DFT results

CsCl-type lithium auride in #221 by PET-OMat-S (machine-learned potential) (remark: without LO-TO splitting) -> highest-frequency Γ mode without LO–TO splitting 322 cm-1